{"formula": "bare tetragonal W2N(001), of the β-Mo2N type", "case": "recoil ejection of N from the surface, kick along the outward normal to the N atom, which has 5 N-W bonds to the surface and is outermost, 1.46 nm² cell at 0 K, one trajectory after a recoil of 8.519 eV", "xc": "r2SCAN molecular dynamics", "height of the N atom above its initial position at 5.07 fs [angstrom]": 0.54, "height of the N atom above its initial position at 10.66 fs [angstrom]": 1.07, "height of the N atom above its initial position at 16.23 fs [angstrom]": 1.51, "height of the N atom above its initial position at 25.42 fs [angstrom]": 2.03, "height of the N atom above its initial position at 39.46 fs [angstrom]": 2.55, "height of the N atom above its initial position at 59.11 fs [angstrom]": 3.07}
{"formula": "N-modified Cu(111) (6.1 N nm⁻² added to the bare surface)", "case": "recoil ejection of N from the surface, kick along the outward normal to the N atom, which has 4 N-Cu bonds to the surface and lies 0.16 Å below the highest atom, 0.66 nm² cell at 0 K, one trajectory after a recoil of 6.124 eV", "xc": "r2SCAN molecular dynamics", "height of the N atom above its initial position at 5.98 fs [angstrom]": 0.54, "height of the N atom above its initial position at 12.76 fs [angstrom]": 1.07, "height of the N atom above its initial position at 19.92 fs [angstrom]": 1.50, "height of the N atom above its initial position at 31.91 fs [angstrom]": 2.02, "height of the N atom above its initial position at 47.44 fs [angstrom]": 2.54, "height of the N atom above its initial position at 64.29 fs [angstrom]": 3.00}